Calculated properties

[PBEsol with each end's own U, and no V] LiMnSiO4 [P212121], element: Li: mean voltage for removing all the Li, by PBEsol+U = 5.58 V